DFT results

| Compound | Space group | System | experimental value | Theory | Remark | Calculated band-gap energy [eV] |
|---|---|---|---|---|---|---|
| LaClAt2 | R3m, #160 | +3% biaxial strain in the (0001) plane, other dimensions held | - | HSE06+D3 | - | 2.88 |
| Rh4NiAgAl6 | C2/m | - | - | PBEsol | - | 0.00 |
| SrCoGaO6 | P312 | on the lattice of SrIrGaO6 | - | PBEsol | - | 0.00 |
| Mo3NbSe8 | P-6m2, #187 | - | - | M06-SX | - | 0.00 |
| CuAl2PSe2 | I-4m2, #119 | - | - | HSE12 | - | 2.42 |
| Sr2NF | Fd-3m, #227 | - | - | r2SCAN | - | 1.74 |
| ordered Ag2GeS2Te0.5Se0.5 | Cm, #8 | +2% biaxial strain in the (001) plane, other dimensions held | - | HSE06 | - | 1.38 |
| Sc5GaN6 | C2/m, #12 | +3% biaxial strain in the (001) plane | - | GW (G0W0 from PBEsol) | - | 1.41 |
| C6Cl4BrNO | P21 | - | - | LDA | - | 0.48 |
| Ti2NbNi3Cu3Al3 | Imm2 | at 10 GPa | - | optPBE-vdW | - | 0.00 |
| InGa7Te3Se5 | P3m1 | +1.5% biaxial strain in the (0001) plane | - | GW (G0W0 from r2SCAN) | - | 1.09 |
| Y2ScZn6Al6 | Fmmm, #69 | - | - | HISS | - | 0.00 |
| Sn6H16O4P2 | P-1, #2 | - | - | LDA | - | 1.90 |
| ZnGeO3 ilmenite | - | +2.25% shear strain between [0001] and [1-100] | - | DD-RSH-CAM | - | 5.81 |
| NaCaIrH6 | P4/nmm, #129 | +1.6% biaxial strain in the (001) plane, other dimensions held | - | MS-B86bl | - | 3.65 |
| Cu3CS4 | I-42m | +1% uniaxial strain along [001], other dimensions held | - | HSE06 | - | 0.00 |
| NbMnAs | P-62m, #189 | - | - | HISS | not the ground state | 0.00 |
| ordered Si0.5Sn0.5 | I-4, #82 | +1.6% biaxial strain in the (001) plane, other dimensions held | - | M05-2X | - | 2.59 |
| RuCo5 | P-62m, #189 | - | - | PBEsol+DMFT | - | 0.00 |
| CsSrP | P4/nmm, #129 | - | - | HSE06 | - | 1.88 |
| LiScHf2O6 | R3 | on the lattice of LiScPb2O6 | - | evGW@r2SCAN | - | 7.73 |
| C6H4S4 | P21/c | at 1.5 GPa | - | HISS | - | 2.41 |
| S | C2/c | - | S (Fddd): band gap 2.65 eV (298 K) | LDA | - | 1.64 |
| C2H12B2N2 | P21/c, #14 | - | - | ωB97X | - | 12.48 |